First-principles data

DFT (PBE) gives a (11-20) slab of As1 Bi1 (space group R3m) (4.2-Å-thick slab) (remark: doubtful: it includes the strain energy of another functional's geometry) an E_surf of 0.23 J/m2.

DFT (PBEsol) predicts that neutral C at an interstitial site in Mo1 N3 Ta1 W1 (space group P3m1) (24-atom supercell, elemental reference states) has a formation enthalpy of 4.05 eV.

DFT-LDA gives a (010) slab of orthorhombic InS (16.0-Å-thick slab) a vacuum work function of 4.47 eV.

SevenNet-0 (machine-learned potential) gives Fe2SeO6 (space group P42/mnm) (remark: not the ground state) an elastic stiffness coefficient c44 of 80.67 GPa, a max. Γ phonon freq. (computed cell) of 744.6 cm-1, a Poisson's ratio (Voigt–Reuss–Hill average) of 0.273, a polycrystalline longitudinal elastic wave velocity vl of 7.404 km/s, a S-wave velocity of the polycrystalline material of 4.135 km/s and a Debye temperature from elastic wave velocities of 629.0 K.

r2SCAN meta-GGA predicts that Hg2 S5 Zn3 (space group R3m) has an electron effective mass m* of 0.13 m0.

r²SCAN+SOC gives a (100) slab of Hf1 N1 Zr1 (space group Pmn21) (4.9-Å-thick slab) a vacuum work function of 3.46 eV.

vdW-DF-cx gives CuAu-ordered Ga2SbAs a bulk modulus B0 of 55 GPa.

DFT (PBE) predicts that Hf1 Mn8 Zr3 (space group P3m1) has an electronic density of states near the Fermi level (within about 0.4 eV) of 1.243 states/eV per atom, a spin polarization near the Fermi level of 14.88 % and a maximum local spin moment of 1.030 μ_B.

WC predicts that a neutral native Ta interstitial in Li5 O5 Ta1 (space group C2/m) (33-atom supercell, elemental reference states) (remark: doubtful: it includes the strain energy of another functional's geometry) has a formation enthalpy of 4.83 eV.

rev-vdW-DF2 predicts that a sheet of BAs (space group P63/mmc) (1 layer) has an IP of 5.06 eV.

DFT (PBEsol) gives an Ag-for-Si substitution (site 2 of 2) in Ge1 O8 Si3 (space group C2) (site fraction 1/6) (remark: doubtful) a ΔE_sub of 10.97 eV.

HSE06 hybrid DFT predicts that a (001) slab of rock-salt CsCl (space group Fm-3m) (3.4-Å-thick slab) has a calculated Eg of 5.50 eV. Experimentally, bulk CsCl (CsCl type, Pm-3m) has a band gap of 8.3 eV (mostly low-temperature values).